Q: What does MACE-MPA-0 (machine-learned potential) give for monoclinic ordered BaLuAgSe0.5S2.5 (#8)?
A: The atomic volume is 25 A^3/atom.

Task: estimate the PBEsol result for CsTl2I3 (P-3m1) (remark: without LO-TO splitting).
Answer: top zone-centre optical mode 82 cm^-1

Q: What does PBEsol give for monoclinic SrZn4S5 (#12)?
A: The electron effective mass is 0.42 m0.

Task: estimate the HSEsol+SOC result for Cu3Te2 (P4mm).
Answer: atomic volume 19 A^3/atom

Q: What does r2SCAN give for InP (P-6m2)?
A: The mass density is 5.610 g/cm3, the mean nearest-neighbour (NN) spacing is 2.790 angstrom, the lattice parameter a is 3.817 angstrom, the c is 3.421 angstrom and the minimum In–neighbor distance d_min is 2.790 angstrom.
In experiments on InP (cubic -43m, F-43m), the density is 4787 kg/m³.

Task: estimate the HSE06 result for monoclinic NaAgGa2S2Te2 (#5) (remark: without LO-TO splitting).
Answer: top zone-centre optical mode 339 cm^-1

Task: estimate the MS2 result for TiTa3Nb2C3 (P3m1).
Answer: computed band gap 0.0 eV

Task: estimate the LDA result for rhombohedral GaAlSe3 (#161).
Answer: computed band gap 0.2 eV

Task: estimate the r2SCAN result for trigonal CsCdBiCl6 (#149).
Answer: lowest ω_opt(Γ) (< 0 if imaginary) 31.55 cm^-1, ε_∞ (isotropic average) 2.797, static refractive index n(0) averaged over directions 1.672 and birefringence Δn (n_e − n_o) -0.140

Task: estimate the rVV10 result for monoclinic SrIn2I4 (#12) (-1.6% (010) biaxial strain).
Answer: lowest ω_opt(Γ) (< 0 if imaginary) 26.23 cm^-1

Q: What does PBEsol give for monoclinic BaN2 (barium pernitride) (#15)?
A: The total EPC strength λ is 0.283 and the 300 K electron mean free path is 9.704 nm.

Task: estimate the r2SCAN result for CuAgHgSnSe2Te2 (C2) (-0.8% biaxial strain in the (010) plane) (remark: without LO-TO splitting).
Answer: top zone-centre optical mode 206 cm^-1

Q: What does r²SCANh give for monoclinic Rb2YScS4 (#10)?
A: The computed band gap is 3.0 eV.

Task: estimate the HSE06 result for trigonal In2Se (indium(I) selenide) (#164) (-1.5% (11-20) biaxial strain).
Answer: lowest ω_opt(Γ) (< 0 if imaginary) 75.87 cm^-1

Task: estimate the LDA result for trigonal NaSrRhF6 (#149).
Answer: computed band gap 2.1 eV

Task: estimate the PBEsol result for WZ aluminum arsenide (+1.2% uniaxial strain parallel to [0001]).
Answer: lowest ω_opt(Γ) (< 0 if imaginary) 68.66 cm^-1, κ_l,avg (300 K) 60.10 W/m-K, phonon thermal conductivity κ_ph in the plane normal to c at 300 K 59.87 W/m-K, phonon thermal conductivity along the c-axis at 300 K 60.55 W/m-K and isotopically pure lattice thermal conductivity κ_pure at 300 K, averaged over x, y and z 60.10 W/m-K
Experimentally, unstrained AlAs (F-43m) has a thermal conductivity of 84 W/(m K) (bulk, approximate value) and a thermal conductivity of 0.8 W/(cm K) (300 K). Experimentally, unstrained AlAs (sphalerite, F-43m) has a thermal conductivity of 84 W/(m K) (300 K).

Q: What does rev-vdW-DF2 give for orthorhombic molybdenum monoboride (-1.6% (001) biaxial strain)?
A: The computed band gap is 0.0 eV.
As measured, unstrained MoB (β, Cmcm) has a band gap of 0 eV (metallic, no gap).

Q: What does WC give for monoclinic Li6YLuSb4 (#12) (remark: doubtful: it includes the strain energy of another functional's geometry)?
A: The formation enthalpy is -0.8 eV/atom.

Task: estimate the LDA result for β-mercury sulfide.
Answer: formation enthalpy -0.3 eV/atom
Experiment gives it a formation enthalpy of -53.97 kJ/mol (black, 298.16 K).

Task: estimate the MACE-MPA-0 (machine-learned potential) result for rhombohedral Ba2AuAl2 (#166).
Answer: formation enthalpy -0.4 eV/atom

Q: What does HSE06 give for Ba2SrRuO6 (I4/m) (remark: not the ground state; doubtful)?
A: The computed band gap is 0.7 eV.

Task: estimate the TM result for trigonal Co2InGe2 (#164).
Answer: DOS near E_F (about ±0.2 eV) 0.352 states/eV per atom

Q: What does HSE06 give for tetragonal Y3ZnCu2 (#123)?
A: The formation enthalpy is -0.3 eV/atom.

Task: estimate the GW (G0W0@r²SCAN) result for HfGeO4 (Cmmm) (+3% biaxial strain in the (001) plane).
Answer: computed smallest valence-to-conduction band gap at the same k-point 3.564 eV